{"formula": "CsKPb2O3", "sg": "C2", "xc": "PBEsol", "formation energy [eV per atom]": -1.26}
{"formula": "Ta4AsP3", "sg": "Cm", "xc": "HSE06", "formation energy [eV per atom]": -1.01}
{"formula": "CdHgZn2TeSe3", "sg": "Cm", "xc": "PBEsol", "formation energy [eV per atom]": -0.45}
{"formula": "KYIn2Cl6", "sg": "R3", "xc": "r²SCAN", "formation energy [eV per atom]": -1.90}
{"formula": "Zn4S3Se", "sg": "P3m1", "xc": "TPSS", "formation energy [eV per atom]": -0.74}
{"formula": "BeHg4S4Te", "sg": "R3m", "xc": "PET-OMAD-S (machine-learned potential)", "formation energy [eV per atom]": -0.23}
{"formula": "Cu2CdSnSe2Te2", "sg": "Fmm2", "xc": "r²SCAN", "formation energy [eV per atom]": -0.34}
{"formula": "Hf2TaS3Te3", "sg": "P3m1", "xc": "r²SCAN+rVV10", "formation energy [eV per atom]": -1.17}
{"formula": "Ti2TaRe3", "sg": "P3m1", "xc": "PBEsol", "formation energy [eV per atom]": -0.33}
{"formula": "Sr2NaO2Br", "sg": "R-3m", "xc": "PBEsol", "formation energy [eV per atom]": -2.23}
{"formula": "MgHgGe2As4", "sg": "I-4", "xc": "optPBE-vdW", "formation energy [eV per atom]": -0.11}
{"formula": "Ag2Hg2P2Se5S3", "sg": "P1", "xc": "PBEsol+D3(BJ)", "remark": "doubtful: it includes the strain energy of another functional's geometry", "formation energy [eV per atom]": -0.14}